| crystal | symmetry | system | method | result |
|---|---|---|---|---|
| YRh3C | Pm-3m | - | r2SCAN | bulk modulus 213 GPa |
| HoSeBr | Pmmn | P at an interstitial site (P_i) | the study of a defect (r2SCAN+rVV10, against HSE06's band edges, with one trapped carrier's self-interaction removed) | mid-gap defect formation energy in the most favourable chemical-potential limit 2.51 eV; midgap interstitial formation energy E_form relative to the elemental phase 2.51 eV |
| Ti2Pd9Bi | P4/mmm | - | r2SCAN | shear elastic modulus 62 GPa; modulus of elasticity in tension 166 GPa |
| Zn2GaO2N | Cmc2_1 | - | DD-RSH-CAM | calculated band gap energy E_g from DD-RSH-CAM 3.15 eV |
| Mg2RhCu3 | R-3m | - | optB86b-vdW | ρ 6.48 g/cc; formation energy with respect to competing phases 10 meV per atom; N(E_F) 0.42 per eV per atom |
| Cd3UO6 | P21/c | neutral O vacancy, O-rich | r2SCAN | defect formation energy 3.59 eV |
| K2ReF8 | Pnma | - | r2SCAN+rVV10 | calculated band-gap energy 1.78 eV |
| Mg16Ga8AsP7N32 | Cm | - | r2SCANh | calculated band gap with SOC 3.88 eV; ρ 3.98 g/cc; formation energy with respect to competing phases 34 meV per atom |
| Al2GeSe | I-42d | - | r2SCAN | shear elastic modulus 36 GPa; modulus of elasticity in tension 90 GPa |
| Rb2V3O8 | P4bm | - | r2SCAN+rVV10 | shear elastic modulus 23 GPa; modulus of elasticity in tension 60 GPa |
| 1T-CrTe2 | - | - | r2SCAN+rVV10 | E_exf per unit area 27.5 meV/Å²; exfoliation energy per unit area without the van der Waals term 11.42 meV/Å² |
| InAlN2 | Pna21 | Cu on In's site | r2SCAN, against HSE06's band edges | donor energy level below the bottom of the conduction band 1.99 eV; acceptor ionisation energy (E_A − E_V) 1.63 eV; depth of the defect's deepest level from the nearer band edge 1.15 eV |